low quartz (O₂Si), C–P complex (C_{O}–P_{Si}), charge +1, spin 1, about C1 symmetry, nucleus: O with 1 P at 1.53 Å and 1 Si at 1.68 Å, 2.65 Å from the atom with the most spin | r²SCAN on HSE06 geometries (remark: in a test radical the isotropic part was over 25% off the all-electron value) | isotropic ¹⁷O hyperfine coupling a: -2.50 MHz | axial ¹⁷O hyperfine coupling b (A∥ = a + 2b): -2.89 MHz
non-crystalline InGaZnO₄ formed by cooling at 270 kelvin per picosecond, O atom (bonded to 1 In, 1 Ga and 2 Zn; 3.26 Å from the defect) at interstitial H (charge -1; as a hydroxyl; nearest metals Zn at 2.4 Å, Zn at 2.4 Å, In at 2.5 Å, Ga at 2.6 Å and In at 2.6 Å) | r2SCAN meta-GGA (remark: such values missed their lab check; a learned potential made the glass; metals trap two of the electrons, and in HSE06 such forms are almost never as stable as charge +1) | quadrupole coupling C_Q of ¹⁷O: -3.49 MHz | field-gradient asymmetry η: 0.87